Calculated properties

According to MACE-MPA-0 (machine-learned potential), cubic Ti$_4$CdMgO$_8$ (space group F$\bar{4}$3m, #216) has a min. optical phonon freq. at Γ (imag. as negative) of 105.6 cm⁻¹.
According to MACE-MPA-0 (machine-learned potential), trigonal Mg$_3$HgS$_3$Se (space group P3m1, #156) has a min. optical phonon freq. at Γ (imag. as negative) of 32.17 cm⁻¹.
According to PBE+D3(BJ), monoclinic MoWS$_2$Se$_2$ (space group Cm, #8) has a min. optical phonon freq. at Γ (imag. as negative) of 115.2 cm⁻¹, a direction-averaged optical dielectric constant of 13.15 and a n$_{avg}$ (long-wavelength limit, mean over directions) of 3.626.
At the PET-OMat-S (machine-learned potential) level, VSiCSn (space group Pmm2) (remark: not the ground state) shows a min. optical phonon freq. at Γ (imag. as negative) of 86.02 cm⁻¹.
According to PET-OMat-S (machine-learned potential), NiAg3Al3 (space group Cm) has a min. optical phonon freq. at Γ (imag. as negative) of 68.43 cm⁻¹.
At the DFT-PBE level, cubic Y$_4$PSe$_3$ (space group Pm$\bar{3}$m, #221) shows a min. optical phonon freq. at Γ (imag. as negative) of 65.38 cm⁻¹.
According to PET-OMat-S (machine-learned potential), zincblende InSb (space group F$\bar{4}$3m, #216) (-2% uniaxial strain along [001]) has a min. optical phonon freq. at Γ (imag. as negative) of 160.6 cm⁻¹.
At the MACE-MPA-0 (machine-learned potential) level, hexagonal SiGe$_3$ (space group P$\bar{6}$m2, #187) (-1% uniaxial strain along [1-100]) shows a min. optical phonon freq. at Γ (imag. as negative) of 59.09 cm⁻¹.